Calculated properties

harmonic transition-state theory on RPBE//rev-vdW-DF2 predicts that the reaction Mo((CH3)3CN)2(N(CH3)2)2* → Mo((CH3)3CN)2(CH3NCH2)(N(CH3)2)* + H* on Mo(321) precovered with 5.4 Si per nm² (1.67 nm² cell) (remark: may be too fast, as any rise to the separated fragments isn't counted) has a log10 of the reaction probability per gas-surface collision at 300 °C of -26.5.